DFT (PBEsol) gives Ba₂Ni₂O₅ [Fdd2] an atomic volume of 14.6 Å^3/atom.
DFT (r2SCAN) predicts that Fe₁₂GaN₄ [Im3̄] has a largest site-resolved magnetic moment of 2.63 μB, a saturation magnetisation μ_0M_s of 0.70 T, a magnitude of the spin polarisation P at the Fermi energy of 49 % and an energetic preference for ferromagnetism over the lowest-lying alternative ordering of -44 meV per magnetic atom.
HSEsol predicts that NaBeAs [P4/nmm] has a computed VBM–CBM gap of 1.93 eV.
DFT (r2SCAN) predicts that Na₇NbSiSe₈ [P2₁] has an atomic volume of 26.0 Å^3/atom.